Relaxed structures from a DFT study of interstitial H in amorphous In-Si oxide (In:Si = 5:1)

They can include metastable forms and reference structures, such as a clean host or a free molecule. Learned potentials proposed many of the starting structures, and made any amorphous part.

A periodic cell (HIn50O95Si10, charge +1), relaxed in r2SCAN:
156
Lattice="12.5959 0 0 0 12.5959 0 0 0 12.5959" pbc="T T T"
In 7.538 2.965 0.124
O 1.135 6.602 0.152
O 7.961 7.316 0.168
O 2.638 9.115 0.243
In 7.923 9.578 0.211
In 9.436 0.368 0.267
In 6.343 5.949 0.307
Si 0.071 1.517 0.485
O 4.532 7.036 0.577
O 9.981 9.157 0.596
O 11.054 1.714 0.654
O 2.834 4.094 0.83
O 9.18 4.196 0.778
O 0.042 10.001 0.888
In 10.001 6.957 1.016
In 4.589 9.296 1.021
O 4.763 11.504 1.24
O 6.256 4.089 1.442
O 11.799 4.7 1.377
In 1.124 8.249 1.565
O 8.191 1.661 1.716
O 2.206 11.95 1.673
In 1.211 5 1.779
O 0.798 1.713 1.934
In 4.42 3.234 1.927
Si 3.72 12.351 2.149
O 11.734 7.704 2.249
O 9.738 11.748 2.155
O 7.326 9.513 2.3
O 4.029 1.303 2.413
In 11.03 9.888 2.384
O 6.412 6.478 2.555
In 10.233 4.158 2.652
O 2.169 6.661 2.732
In 4.31 6.64 2.792
O 9.413 6.25 2.852
O 4.297 8.767 2.968
Si 7.83 2.032 3.24
In 7.989 11.269 3.265
Si 0.394 2.272 3.387
In 7.802 7.813 3.446
O 1.329 9.279 3.413
O 11.362 2.221 3.546
O 6.27 2.325 3.571
O 4.439 4.643 3.561
In 1.405 11.31 3.599
O 11.987 11.37 3.569
O 1.014 3.74 3.706
O 3.551 11.748 3.695
O 8.557 3.45 3.802
O 9.756 8.837 3.842
In 10.57 0.216 3.907
In 6.704 4.738 3.868
O 6.144 11.832 3.866
In 11.057 6.915 4.105
O 8.464 0.872 4.16
In 4.917 10.21 4.313
O 1.08 1.136 4.4
O 11.056 4.767 4.613
In 2.131 7.861 4.612
In 5.225 0.861 4.737
O 7.554 6.428 4.974
O 0.444 6.729 5.127
O 3.928 6.921 5.136
O 9.161 11.299 5.071
O 6.472 9.261 5.263
O 3.512 1.651 5.612
Si 2.082 0.928 5.682
In 0.427 4.621 5.722
O 3.295 9.548 5.703
In 10.026 3.225 5.767
O 6.008 4.127 5.802
In 4.136 4.91 5.778
In 9.966 9.584 5.849
O 2.009 11.867 5.793
O 10.574 0.958 5.867
O 10.602 7.508 6.115
O 12.068 9.904 6.209
In 8.489 0.252 6.439
O 6.391 1.008 6.481
O 4.557 11.626 6.48
O 2.373 4.288 6.613
In 8.7 6.76 6.615
Si 3.114 10.922 6.639
Si 6.9 9.556 6.8
O 11.882 3.196 6.857
O 1.415 1.479 7.035
O 9.362 4.854 6.987
O 8.277 8.723 6.975
O 8.674 2.342 7.105
In 12.522 7.573 7.058
In 4.111 7.95 7.057
O 7.272 11.06 7.285
In 11.952 1.071 7.359
In 6.627 2.94 7.389
O 2.066 7.693 7.447
O 0.122 5.628 7.809
O 5.753 8.96 7.828
Si 11.819 10.347 7.756
O 4.308 6.038 7.854
In 2.934 2.59 8.033
O 10.228 10.177 8.01
O 2.701 10.594 8.117
O 12.352 11.793 8.22
In 5.752 12.391 8.172
O 9.179 0.042 8.464
O 4.8 3.445 8.602
O 7.304 4.589 8.628
Si 8.895 4.882 8.557
In 2.211 5.779 8.61
O 12.509 9.086 8.557
O 9.119 6.476 8.842
O 4.004 0.796 8.948
In 12.067 3.825 8.907
O 6.883 1.611 9.148
O 1.664 3.738 9.248
O 11.434 1.72 9.298
In 9.078 1.861 9.396
O 9.82 3.906 9.441
In 1.892 9.214 9.399
In 8.848 10.94 9.487
In 5.467 5.433 9.553
H 11.543 8.643 9.688
O 1.579 0.785 9.844
O 6.225 11.278 9.896
O 1.378 7.22 10.099
O 3.783 8.522 10.102
In 5.819 9.123 10.076
Si 3.079 0.653 10.328
In 12.337 12.586 10.276
In 5.49 2.486 10.442
O 6.457 7.08 10.39
O 11.103 8.35 10.535
O 8.188 9.31 10.539
O 3.433 5.37 10.568
In 8.657 7.264 10.687
O 0.708 10.501 10.733
O 12.206 4.611 10.8
O 10.45 11.685 11.037
O 3.488 2.091 11.073
In 12.274 6.625 11.154
O 6.291 4.342 11.324
O 3.496 12.015 11.305
In 2.188 3.716 11.363
O 9.085 2.054 11.489
In 3.013 7.181 11.624
O 10.275 6.204 11.738
In 11.417 9.99 11.797
In 5.831 11.992 11.942
O 0.532 2.722 12.137
In 10.824 3.759 12.149
O 5.889 9.725 12.132
O 6.067 1.474 12.154
O 0.311 0.084 12.369
In 1.811 11.086 12.424
O 7.861 11.661 12.541

A periodic cell (HIn50O95Si10, charge +1), relaxed in HSE06:
156
Lattice="12.5959 0 0 0 12.5959 0 0 0 12.5959" pbc="T T T"
In 7.525 2.959 0.129
O 1.12 6.607 0.156
O 7.927 7.311 0.165
In 7.927 9.587 0.213
In 9.409 0.395 0.307
O 2.627 9.108 0.255
In 6.335 5.93 0.351
Si 0.098 1.536 0.462
O 11.075 1.712 0.59
O 4.53 7.022 0.58
O 9.983 9.179 0.603
O 9.182 4.17 0.785
O 2.841 4.102 0.86
O 0.041 10.004 0.897
In 9.987 7.011 1.019
In 4.578 9.289 0.995
O 4.754 11.49 1.212
O 6.233 4.069 1.428
O 11.8 4.68 1.404
In 1.115 8.25 1.571
O 8.169 1.662 1.727
O 2.207 11.936 1.668
In 1.206 4.996 1.78
O 0.786 1.712 1.929
In 4.413 3.238 1.967
Si 3.724 12.346 2.127
O 9.729 11.766 2.177
O 4.029 1.296 2.336
O 11.732 7.724 2.268
O 7.393 9.511 2.31
In 11.022 9.901 2.39
O 6.413 6.457 2.587
In 10.212 4.186 2.666
O 2.167 6.656 2.729
O 9.427 6.273 2.84
In 4.308 6.641 2.794
O 4.355 8.756 2.94
Si 7.817 2.035 3.253
In 8 11.264 3.297
Si 0.378 2.268 3.38
O 1.373 9.275 3.408
O 11.351 2.205 3.535
In 7.8 7.814 3.457
O 6.258 2.304 3.594
O 4.448 4.655 3.575
In 1.41 11.302 3.581
O 11.993 11.378 3.552
O 0.991 3.735 3.709
O 3.56 11.743 3.67
O 8.527 3.466 3.789
In 10.574 0.215 3.933
In 6.704 4.753 3.92
O 9.769 8.841 3.859
O 6.146 11.814 3.857
In 11.05 6.922 4.113
O 8.47 0.885 4.17
In 4.913 10.199 4.295
O 1.07 1.138 4.393
O 11.035 4.763 4.622
In 2.113 7.84 4.613
In 5.247 0.823 4.762
O 7.593 6.439 4.984
O 0.433 6.717 5.133
O 3.902 6.909 5.14
O 9.169 11.31 5.088
O 6.464 9.258 5.252
O 3.522 1.641 5.541
Si 2.099 0.928 5.651
In 0.424 4.611 5.726
O 3.304 9.544 5.686
In 10.026 3.229 5.795
O 5.989 4.145 5.825
In 4.115 4.903 5.787
O 2.015 11.867 5.77
O 10.583 0.961 5.886
In 9.97 9.59 5.852
O 10.611 7.513 6.125
O 12.064 9.918 6.182
In 8.487 0.251 6.461
O 6.391 1.003 6.499
O 4.545 11.636 6.478
O 2.366 4.272 6.614
In 8.713 6.778 6.638
Si 3.114 10.917 6.619
Si 6.885 9.56 6.789
O 11.884 3.204 6.865
O 1.443 1.485 7.009
O 9.325 4.858 6.983
In 4.101 7.941 7.043
O 8.273 8.739 6.963
O 8.661 2.336 7.092
In 12.525 7.55 7.069
In 11.985 1.08 7.347
O 7.237 11.065 7.257
In 6.614 2.935 7.39
O 2.064 7.675 7.436
Si 11.849 10.351 7.728
O 0.123 5.616 7.815
O 5.737 8.95 7.806
O 4.282 6.043 7.871
O 10.262 10.178 7.997
In 2.906 2.594 8.075
O 2.689 10.564 8.085
O 12.364 11.797 8.2
In 5.747 12.379 8.179
O 9.12 0.024 8.495
O 12.541 9.092 8.523
O 4.78 3.444 8.609
O 7.276 4.581 8.625
Si 8.865 4.864 8.552
In 2.203 5.783 8.622
O 4.002 0.798 8.941
In 12.054 3.813 8.92
O 9.096 6.452 8.859
O 6.875 1.623 9.141
O 11.444 1.702 9.278
O 1.654 3.762 9.281
In 9.056 1.844 9.411
O 9.786 3.868 9.407
In 1.9 9.212 9.401
In 8.987 10.911 9.529
In 5.458 5.445 9.554
H 11.633 8.661 9.697
O 1.592 0.818 9.819
O 6.114 11.263 9.906
O 1.374 7.206 10.1
O 3.761 8.535 10.142
In 5.789 9.139 10.069
Si 3.086 0.658 10.318
O 6.45 7.118 10.318
In 12.371 12.581 10.256
In 5.503 2.499 10.434
O 11.189 8.366 10.533
O 3.436 5.376 10.591
O 8.229 9.322 10.552
In 8.607 7.26 10.688
O 0.733 10.502 10.733
O 12.099 4.609 10.795
O 10.51 11.655 11.009
O 3.51 2.092 11.06
In 12.268 6.608 11.157
O 6.287 4.364 11.323
O 3.469 12.027 11.305
In 2.247 3.712 11.388
O 9.053 2.029 11.499
In 2.999 7.178 11.634
O 10.26 6.282 11.755
In 11.448 9.981 11.807
In 5.845 11.991 11.933
O 6.086 1.464 12.118
O 5.906 9.712 12.139
O 0.573 2.765 12.154
In 10.828 3.749 12.195
O 0.357 0.114 12.335
In 1.823 11.088 12.419
O 7.883 11.66 12.51

A periodic cell (HIn50O95Si10, charge +1), relaxed in r2SCAN:
156
Lattice="12.5959 0 0 0 12.5959 0 0 0 12.5959" pbc="T T T"
In 7.543 2.942 0.106
O 1.133 6.676 0.131
O 7.991 7.277 0.153
O 2.629 9.134 0.234
In 7.929 9.558 0.225
In 9.385 0.324 0.314
In 6.34 5.934 0.31
Si 12.528 1.454 0.563
O 4.522 7.019 0.565
O 9.992 9.133 0.59
O 9.198 4.167 0.744
O 2.685 4.085 0.761
O 0.047 10.014 0.918
O 10.98 1.428 1.002
In 10.069 6.938 0.99
In 4.581 9.292 0.986
O 4.748 11.505 1.242
O 6.219 4.049 1.418
O 11.764 4.78 1.366
In 1.154 8.282 1.607
O 8.117 1.622 1.706
O 2.196 11.937 1.724
In 4.328 3.271 1.835
In 1.171 5.065 1.798
O 0.823 1.799 1.894
Si 3.718 12.38 2.147
O 9.694 11.655 2.199
O 3.997 1.342 2.304
O 11.749 7.718 2.265
O 7.315 9.468 2.304
In 11.029 9.879 2.409
O 6.402 6.437 2.537
In 10.223 4.126 2.632
O 9.413 6.246 2.809
O 2.162 6.676 2.756
In 4.304 6.658 2.808
O 4.311 8.776 2.927
Si 7.803 1.992 3.241
Si 0.434 2.296 3.377
In 7.821 7.752 3.406
In 8.006 11.171 3.354
O 4.405 4.628 3.52
O 1.379 9.266 3.483
O 11.411 2.245 3.587
O 6.257 2.285 3.622
In 1.423 11.297 3.643
O 12.001 11.387 3.565
O 1.034 3.772 3.702
O 3.597 11.824 3.718
In 10.579 0.246 3.846
O 8.535 3.428 3.759
In 6.67 4.683 3.839
O 9.737 8.831 3.855
O 6.174 11.825 3.884
In 11.026 6.899 4.1
O 8.493 0.861 4.157
In 4.94 10.201 4.253
O 1.143 1.153 4.366
O 11.015 4.751 4.59
In 2.103 7.827 4.733
In 5.242 0.821 4.807
O 7.562 6.388 4.951
O 0.374 6.69 5.088
O 3.988 6.932 5.091
O 9.175 11.289 5.125
O 6.487 9.295 5.273
Si 2.104 0.941 5.675
O 3.532 1.679 5.65
In 0.418 4.622 5.699
In 4.136 4.922 5.749
O 3.386 9.601 5.69
O 10.582 0.959 5.845
In 10.031 3.224 5.762
O 6.004 4.133 5.804
O 2.034 11.878 5.797
In 9.962 9.565 5.875
O 10.577 7.496 6.12
O 12.073 9.889 6.204
In 8.523 0.258 6.456
O 6.44 1.027 6.518
O 4.566 11.729 6.538
O 2.377 4.31 6.597
In 8.671 6.742 6.61
Si 3.162 10.95 6.641
O 11.893 3.205 6.838
Si 6.908 9.574 6.814
O 1.415 1.484 7.019
O 9.409 4.86 7.017
In 12.497 7.576 7.046
In 4.133 7.974 7.029
O 8.269 8.711 6.999
O 8.71 2.358 7.141
O 2.056 7.625 7.137
In 11.957 1.074 7.34
O 7.289 11.067 7.321
In 6.659 2.969 7.404
O 0.123 5.642 7.812
O 4.302 6.074 7.85
O 5.752 8.979 7.833
Si 11.851 10.348 7.752
In 2.962 2.59 7.994
O 10.265 10.156 8.03
O 2.73 10.56 8.098
O 12.365 11.802 8.214
In 5.787 12.432 8.218
O 9.185 0.047 8.489
O 12.576 9.101 8.546
O 4.811 3.475 8.588
O 7.339 4.614 8.642
Si 8.934 4.902 8.583
In 2.217 5.772 8.559
In 12.081 3.84 8.882
O 9.152 6.499 8.852
O 4.027 0.861 9.03
O 6.893 1.658 9.181
O 1.66 3.7 9.186
O 11.432 1.741 9.27
In 9.094 1.869 9.425
O 9.866 3.95 9.504
In 1.913 9.31 9.482
In 8.891 10.928 9.497
In 5.449 5.443 9.553
H 11.566 8.692 9.683
O 1.562 0.797 9.842
O 6.191 11.289 9.918
O 1.424 7.271 10.004
O 3.79 8.556 10.119
In 5.829 9.137 10.069
In 12.319 0.022 10.282
Si 3.048 0.704 10.377
In 5.421 2.506 10.444
O 6.449 7.088 10.377
O 3.386 5.361 10.529
O 11.128 8.392 10.526
O 8.191 9.308 10.537
In 8.639 7.261 10.682
O 12.402 4.689 10.77
O 0.706 10.534 10.762
O 10.46 11.678 11.027
O 3.395 2.152 11.134
In 12.329 6.707 11.1
In 1.957 3.712 11.33
O 6.282 4.348 11.317
O 3.466 12.054 11.339
O 9.174 2.049 11.522
In 3.021 7.164 11.6
O 10.336 6.179 11.695
In 11.424 10.011 11.828
In 5.818 11.993 11.95
O 6.064 1.475 12.114
O 0.148 2.674 12.111
In 10.843 3.885 12.068
O 5.904 9.715 12.131
O 0.319 0.093 12.373
In 1.804 11.111 12.463
O 7.853 11.631 12.502

A periodic cell (HIn50O95Si10, charge +1), relaxed in HSE06:
156
Lattice="12.5959 0 0 0 12.5959 0 0 0 12.5959" pbc="T T T"
In 7.528 2.96 0.124
O 1.123 6.633 0.128
O 7.926 7.307 0.163
In 7.929 9.588 0.218
In 9.403 0.402 0.323
O 2.606 9.111 0.251
In 6.328 5.931 0.369
Si 0.085 1.545 0.474
O 11.064 1.718 0.612
O 4.521 7.021 0.571
O 9.983 9.182 0.608
O 2.821 4.115 0.85
O 9.192 4.171 0.764
O 0.046 10.002 0.917
In 10.005 7.008 1.007
In 4.564 9.286 0.954
O 4.737 11.49 1.216
O 6.238 4.063 1.435
O 11.793 4.7 1.414
In 1.129 8.246 1.61
O 8.154 1.659 1.727
O 2.192 11.9 1.723
In 1.2 5.005 1.789
O 0.798 1.725 1.926
In 4.403 3.242 1.949
Si 3.712 12.353 2.134
O 9.746 11.764 2.185
O 3.98 1.312 2.262
O 11.729 7.728 2.267
O 7.4 9.514 2.315
In 11.027 9.895 2.405
O 6.4 6.461 2.585
In 10.19 4.169 2.659
O 9.412 6.272 2.819
O 2.152 6.645 2.752
In 4.291 6.657 2.808
O 4.373 8.764 2.894
Si 7.789 2.02 3.255
In 8.02 11.26 3.303
Si 0.382 2.258 3.383
In 7.799 7.811 3.449
O 11.356 2.188 3.528
O 1.408 9.231 3.474
O 6.227 2.26 3.599
O 4.44 4.647 3.561
In 1.426 11.258 3.637
O 12.006 11.362 3.571
O 0.984 3.728 3.719
O 3.594 11.786 3.696
O 8.486 3.464 3.772
In 10.588 0.208 3.941
In 6.693 4.756 3.91
O 9.764 8.839 3.865
O 6.173 11.808 3.874
In 11.016 6.906 4.105
O 8.478 0.888 4.172
In 4.943 10.184 4.235
O 1.072 1.131 4.398
O 10.984 4.728 4.61
In 2.074 7.786 4.735
In 5.24 0.788 4.806
O 7.596 6.44 4.979
O 0.346 6.653 5.086
O 3.96 6.91 5.093
O 9.184 11.313 5.098
O 6.476 9.263 5.254
O 3.518 1.662 5.546
Si 2.103 0.933 5.655
In 0.403 4.596 5.709
O 3.394 9.59 5.665
In 10.011 3.23 5.804
O 5.984 4.161 5.825
In 4.104 4.902 5.755
O 2.03 11.868 5.787
O 10.582 0.967 5.892
In 9.971 9.588 5.862
O 10.585 7.512 6.127
O 12.07 9.909 6.171
In 8.49 0.257 6.462
O 6.41 1.025 6.513
O 4.549 11.723 6.525
O 2.361 4.291 6.614
In 8.688 6.785 6.648
Si 3.159 10.93 6.62
Si 6.889 9.577 6.79
O 11.879 3.209 6.869
O 1.442 1.489 7.011
O 9.319 4.867 6.992
In 4.117 7.965 7.003
O 8.274 8.753 6.983
O 8.665 2.342 7.114
In 12.49 7.543 7.052
O 2.039 7.599 7.083
O 7.237 11.082 7.255
In 11.985 1.084 7.351
In 6.615 2.956 7.394
Si 11.888 10.348 7.719
O 0.108 5.626 7.824
O 5.737 8.97 7.806
O 4.254 6.091 7.885
O 10.306 10.155 8.014
In 2.909 2.591 8.078
O 2.733 10.492 8.065
O 12.386 11.801 8.195
In 5.769 12.412 8.208
O 9.123 0.02 8.499
O 0.025 9.102 8.498
O 4.775 3.464 8.608
O 7.272 4.597 8.633
Si 8.865 4.873 8.561
In 2.192 5.775 8.554
In 12.049 3.819 8.92
O 9.098 6.461 8.865
O 4.005 0.819 8.975
O 6.868 1.642 9.15
O 11.44 1.707 9.279
O 1.649 3.763 9.267
In 9.053 1.844 9.415
O 9.786 3.877 9.419
In 1.914 9.297 9.495
In 9.027 10.901 9.528
In 5.442 5.459 9.559
H 11.701 8.704 9.69
O 1.587 0.828 9.822
O 6.102 11.28 9.922
O 1.407 7.226 10.011
In 5.793 9.159 10.061
O 3.761 8.566 10.169
In 12.366 0.001 10.265
Si 3.075 0.675 10.344
O 6.442 7.138 10.297
In 5.485 2.515 10.44
O 11.246 8.402 10.515
O 3.429 5.373 10.585
O 8.245 9.329 10.557
In 8.589 7.261 10.691
O 12.126 4.635 10.788
O 0.727 10.537 10.758
O 10.52 11.658 11.014
O 3.491 2.109 11.086
In 12.293 6.638 11.115
O 6.28 4.377 11.328
O 3.442 12.034 11.323
In 2.219 3.73 11.382
O 9.045 2.014 11.5
In 2.998 7.166 11.623
O 10.279 6.315 11.731
In 11.442 9.989 11.833
In 5.849 12.001 11.952
O 6.078 1.474 12.116
O 5.917 9.72 12.132
O 0.535 2.776 12.15
In 10.861 3.771 12.198
O 0.354 0.128 12.347
In 1.807 11.103 12.463
O 7.881 11.663 12.536

A periodic cell (HIn50O95Si10, charge +1), relaxed in r2SCAN:
156
Lattice="12.5959 0 0 0 12.5959 0 0 0 12.5959" pbc="T T T"
In 7.583 3.036 0.107
In 6.34 6.031 0.147
O 1.136 6.695 0.12
O 8.082 7.291 0.133
H 5.172 1.409 0.247
O 2.619 9.133 0.208
In 9.34 0.326 0.304
In 7.927 9.521 0.257
Si 12.553 1.496 0.523
O 4.503 7.02 0.589
O 9.99 9.173 0.644
O 10.965 1.562 0.78
O 2.748 4.131 0.804
O 9.3 4.089 0.758
O 0.045 10.015 0.883
In 4.554 9.258 0.977
In 10.109 6.996 1.066
O 4.787 11.433 1.229
O 6.236 4.152 1.358
O 11.818 4.785 1.514
O 4.074 1.349 1.648
In 1.161 8.294 1.604
O 8.022 1.625 1.676
O 2.241 11.891 1.723
In 1.226 5.089 1.825
O 0.789 1.757 1.91
In 4.378 3.345 1.926
Si 3.765 12.423 2.026
O 9.713 11.734 2.177
O 11.77 7.758 2.312
O 7.308 9.49 2.328
In 11.053 9.924 2.398
O 6.425 6.511 2.568
In 10.193 4.119 2.694
O 2.185 6.708 2.773
In 4.332 6.689 2.821
O 9.427 6.245 2.855
O 4.273 8.812 2.93
Si 7.696 1.996 3.213
In 8.034 11.205 3.312
Si 0.395 2.301 3.373
O 6.113 2.206 3.539
O 11.367 2.243 3.546
In 7.816 7.814 3.488
O 1.407 9.305 3.478
O 12.01 11.439 3.534
O 4.439 4.667 3.558
In 1.435 11.34 3.619
O 8.405 3.448 3.711
O 1.018 3.759 3.725
O 3.703 12.108 3.658
In 10.553 0.258 3.89
In 6.715 4.8 3.873
O 9.748 8.864 3.856
O 6.236 11.802 3.959
O 8.443 0.906 4.145
In 11.033 6.902 4.132
In 4.963 10.229 4.206
O 1.103 1.161 4.368
O 10.975 4.724 4.655
In 2.096 7.837 4.736
In 5.223 0.774 4.869
O 7.62 6.421 5.017
O 0.369 6.675 5.091
O 4.006 6.936 5.085
O 9.214 11.332 5.093
O 6.455 9.228 5.259
O 3.419 9.629 5.642
Si 2.083 0.955 5.662
O 3.499 1.718 5.654
In 0.411 4.619 5.73
O 2.056 11.882 5.731
O 6.021 4.135 5.789
In 4.152 4.933 5.781
O 10.558 1.007 5.867
In 10.025 3.235 5.854
In 10.003 9.601 5.863
O 10.608 7.516 6.142
O 12.091 9.944 6.177
In 8.496 0.25 6.451
O 6.44 1.034 6.53
O 4.557 11.771 6.502
O 2.378 4.314 6.601
Si 3.171 10.96 6.601
In 8.726 6.764 6.685
Si 6.913 9.551 6.784
O 11.898 3.201 6.899
O 1.392 1.446 7.022
In 4.151 7.978 7.002
O 8.306 8.747 6.964
O 9.407 4.864 7.1
O 2.083 7.61 7.062
In 12.517 7.576 7.086
O 8.688 2.35 7.193
O 7.237 11.068 7.241
In 11.934 1.068 7.374
In 6.636 2.962 7.399
O 0.128 5.634 7.823
O 5.803 8.906 7.83
Si 11.902 10.333 7.753
O 4.308 6.077 7.853
In 2.937 2.568 7.977
O 10.308 10.142 8.008
O 2.767 10.564 8.062
O 12.368 11.806 8.226
In 5.777 12.397 8.218
O 9.147 0.011 8.48
O 4.787 3.461 8.544
In 2.223 5.752 8.545
O 0.087 9.119 8.497
O 7.3 4.572 8.662
Si 8.891 4.883 8.657
In 12.078 3.831 8.94
O 9.051 6.486 8.918
O 4.013 0.839 9.023
O 6.835 1.584 9.185
O 1.673 3.689 9.193
O 11.401 1.726 9.314
In 9.062 1.835 9.434
In 1.944 9.33 9.471
In 9.002 10.877 9.503
O 9.826 3.93 9.573
In 5.439 5.406 9.553
O 1.552 0.8 9.846
O 6.096 11.198 9.881
O 1.48 7.268 9.967
O 3.808 8.557 10.111
In 5.878 9.017 10.065
In 12.318 12.586 10.288
Si 3.038 0.691 10.372
In 5.402 2.47 10.392
O 3.405 5.343 10.547
O 8.136 9.29 10.478
O 6.34 6.96 10.602
O 10.978 8.322 10.58
In 9.013 7.392 10.747
O 0.714 10.534 10.747
O 12.464 4.756 10.764
In 12.341 6.805 11.029
O 10.469 11.641 11.03
O 3.42 2.138 11.122
In 2.045 3.758 11.343
O 6.276 4.201 11.287
O 3.452 12.042 11.342
O 8.822 1.842 11.487
In 3.025 7.168 11.589
O 10.45 6.109 11.845
In 11.436 9.92 11.757
In 5.798 11.796 11.879
O 0.294 2.756 12.15
O 5.914 9.604 12.132
O 5.901 1.337 12.179
In 11.047 4.013 12.217
O 0.345 0.126 12.362
In 1.776 11.103 12.46
O 7.816 11.581 12.518

A periodic cell (HIn50O95Si10, charge +1), relaxed in HSE06:
156
Lattice="12.5959 0 0 0 12.5959 0 0 0 12.5959" pbc="T T T"
In 6.309 6.037 0.039
In 7.595 3.073 0.092
O 1.156 6.697 0.119
O 8.066 7.287 0.089
H 5.136 1.385 0.221
O 2.599 9.139 0.234
In 9.306 0.363 0.338
In 7.919 9.517 0.271
Si 12.566 1.518 0.493
O 4.513 7.024 0.593
O 9.983 9.184 0.639
O 10.972 1.585 0.682
O 2.774 4.117 0.827
O 9.334 4.073 0.76
O 0.035 10.017 0.892
In 4.532 9.264 0.958
In 10.072 7.04 1.106
O 4.772 11.433 1.204
O 6.21 4.2 1.254
O 4.073 1.349 1.65
O 11.855 4.757 1.563
In 1.147 8.286 1.609
O 8.005 1.658 1.666
O 2.238 11.893 1.731
In 1.258 5.063 1.844
O 0.771 1.751 1.899
In 4.427 3.337 1.932
Si 3.765 12.423 2.021
O 9.717 11.762 2.191
O 11.758 7.786 2.332
O 7.374 9.499 2.35
In 11.039 9.933 2.401
In 10.19 4.134 2.711
O 6.444 6.516 2.678
O 2.199 6.699 2.763
In 4.355 6.683 2.806
O 9.451 6.245 2.875
O 4.339 8.8 2.907
Si 7.686 2.019 3.206
In 8.043 11.234 3.317
Si 0.383 2.286 3.364
O 6.102 2.192 3.525
O 11.36 2.219 3.527
O 4.458 4.663 3.546
O 1.452 9.291 3.472
O 12.004 11.429 3.533
In 7.792 7.855 3.576
In 1.426 11.32 3.61
O 3.725 12.088 3.642
O 8.367 3.481 3.68
O 1.007 3.736 3.738
In 10.56 0.255 3.923
O 9.756 8.866 3.884
In 6.749 4.86 3.967
O 6.245 11.783 3.975
O 8.449 0.933 4.13
In 11.025 6.908 4.148
In 4.976 10.216 4.194
O 1.095 1.144 4.354
O 10.956 4.698 4.679
In 2.088 7.802 4.721
In 5.229 0.758 4.859
O 7.708 6.436 5.084
O 0.355 6.645 5.074
O 3.996 6.908 5.073
O 9.209 11.355 5.104
O 6.466 9.201 5.253
Si 2.1 0.943 5.629
O 3.504 1.709 5.595
O 3.463 9.631 5.631
In 0.409 4.605 5.731
In 4.106 4.899 5.738
O 2.066 11.87 5.702
O 5.988 4.149 5.807
O 10.561 1.02 5.889
In 10.037 3.247 5.911
In 10.008 9.624 5.868
O 10.639 7.54 6.162
O 12.074 9.999 6.156
In 8.485 0.262 6.46
O 6.44 1.03 6.518
O 4.54 11.796 6.519
O 2.367 4.283 6.593
Si 3.179 10.953 6.587
In 8.784 6.788 6.758
Si 6.906 9.534 6.784
O 11.914 3.201 6.92
O 1.413 1.434 6.993
O 2.078 7.612 6.983
In 4.146 7.955 6.966
O 8.316 8.762 6.968
In 12.541 7.56 7.085
O 8.668 2.361 7.186
O 9.447 4.884 7.156
O 7.196 11.057 7.22
In 11.962 1.069 7.368
In 6.612 2.95 7.392
Si 11.916 10.342 7.734
O 0.146 5.627 7.819
O 5.796 8.867 7.816
O 4.248 6.078 7.865
In 2.908 2.554 8.005
O 10.328 10.138 8.012
O 2.752 10.531 8.03
O 12.367 11.812 8.224
In 5.772 12.385 8.217
O 4.762 3.441 8.541
O 0.116 9.125 8.453
O 9.086 12.593 8.492
O 7.267 4.592 8.605
In 2.209 5.737 8.556
Si 8.858 4.867 8.684
O 4.005 0.828 9.018
In 12.07 3.818 8.952
O 9.013 6.465 8.987
O 6.814 1.578 9.158
O 1.664 3.695 9.216
O 11.396 1.716 9.295
In 9.037 1.816 9.443
In 5.407 5.382 9.518
In 1.942 9.348 9.481
In 9.057 10.86 9.514
O 9.761 3.891 9.596
O 1.553 0.814 9.82
O 1.487 7.269 9.949
O 6.041 11.182 9.887
In 5.855 9.019 10.07
O 3.78 8.607 10.17
In 12.33 12.585 10.277
Si 3.033 0.682 10.362
In 5.408 2.45 10.383
O 8.148 9.287 10.467
O 3.387 5.339 10.571
O 6.205 6.954 10.596
O 11.039 8.331 10.585
O 12.388 4.767 10.742
In 9.104 7.435 10.771
O 0.722 10.535 10.757
In 12.375 6.804 11.049
O 10.504 11.618 10.995
O 3.428 2.128 11.103
O 6.295 4.185 11.213
O 3.415 12.039 11.336
In 2.098 3.745 11.364
O 8.735 1.798 11.481
In 3.033 7.173 11.587
In 11.452 9.93 11.768
O 10.496 6.166 11.919
In 5.821 11.788 11.88
O 5.923 9.599 12.144
O 5.866 1.312 12.162
O 0.341 2.799 12.16
O 0.369 0.153 12.333
In 11.089 4.057 12.267
In 1.775 11.111 12.468
O 7.831 11.572 12.53
